A self-trapped hole (STH) in Bi₂S₆O₂₁ (No. 2) was studied in r²SCAN, where its self-trapping energy equals 1.37 eV, its energy level above the valence band maximum equals 3.05 eV and its lattice deformation energy equals 1.68 eV. The (11-20) surface of Er6MnBi2 (P-62m) (ending in Er over 2 Er and, on the other side, ending in 2 Er over MnBi2) was studied in r²SCAN+rVV10, where its γ_avg equals 1.13 J/m2 and its mean tensile surface stress averaged over in-plane directions equals 0.9 N/m. Within r²SCAN, a neutral vacant N site in beta-NaFeO2-type magnesium silicon nitride (Wyckoff 4a, (x, y, z) = (0.05, 0.6, 0.36), N-rich chemical potentials) is found to have an energy of formation of 5.76 eV. A (0 0 1)-oriented surface of palladium(II) sulfate (PdSO₄) (No. 15) (outermost layer a half layer of Pd, subsurface O, from the bulk band edges) was studied in HSE, where its ionization potential equals 8.35 eV. Within r²SCAN, Cu at infinite dilution in V₃Au₂ (No. 139) (remark: it replaces Au; with a chemical potential of -0.21 eV for the replaced atom) is found to have an enthalpy of dissolution of the solute from its elemental form of 0.22 eV. Within HSE, the (101) surface of CaFe2O4 (Pnma) (ending in O (out of FeO) over O, Fe (out of FeO) and Ca, from the bulk band edges) is found to have an E_vac − E_CBM of 4.48 eV. Within r²SCAN, O diffusing interstitially in molybdenum (Mo) is found to have a 3D migration energy barrier Em of 0.05 eV. Within r²SCAN with HSE06 band edges, an O dopant on a S site in laurite (ruthenium disulphide) (at the chemical potential limit most favorable to the defect) is found to have a formation energy with the Fermi level at midgap of 1.02 eV.